Computed values

BaNbAsO$_6$ (space group P312, trigonal); DFT (r2SCAN); distance to the next valence band 0.23 eV
KLiPtBr6 (space group P312); r2SCAN+rVV10; distance to the next valence band 0.06 eV
SrInF5 (space group C2/c); DFT (r2SCAN); distance to the next valence band 0.07 eV
K$_2$TlAsBr$_6$ (space group R3, rhombohedral); r2SCAN+rVV10; distance to the next valence band 1.40 eV
C$_6$H$_{10}$Br$_2$HgN$_2$S$_4$ (space group P$\bar{1}$, triclinic); r2SCAN+rVV10; distance to the next valence band 0.00 eV
CaPdO3 (space group Pnma); DFT (r2SCAN); distance to the next valence band 0.00 eV
C12H10Cl2NNaO5 (space group P-1); r2SCAN+rVV10; distance to the next valence band 0.21 eV
NaAg$_3$HfSe$_4$ (space group P$\bar{4}$3m, cubic); r2SCAN+rVV10; distance to the next valence band 0.00 eV
CdAs (space group Pbca, orthorhombic); DFT (r2SCAN); distance to the next valence band 0.00 eV
SrCd$_2$ZnF$_8$ (space group P$\bar{1}$, triclinic); DFT (r2SCAN); distance to the next valence band 0.19 eV
Cu$_4$HfS$_4$ (space group I$\bar{4}$2m, tetragonal); DFT (r2SCAN); distance to the next valence band 0.00 eV
C11H13F3O7 (space group P21); r2SCAN+rVV10; distance to the next valence band 0.00 eV
CdGaSbS (space group R3m); r2SCAN+rVV10; distance to the next valence band 0.00 eV
Ca4Bi2Te (space group I-42d); r2SCAN+rVV10; distance to the next valence band 0.00 eV
C14H15NO (space group P-1); r2SCAN+rVV10; distance to the next valence band 0.16 eV
BiScO$_3$ (space group C2/m, monoclinic); DFT (r2SCAN); distance to the next valence band 0.51 eV